Crystal; Symmetry; Case; Theory; Result
tetragonal beryllium mercury zinc telluride BeHgZn2Te4; I-4; -; DD-r2SCANH; calculated band gap E_g 2.08 eV
rhombohedral scandium sulfide Sc4S; R-3m; at 1 gigapascals; MACE-MPA-0 (machine-learned potential); cell volume per atom 22.2 Å^3/atom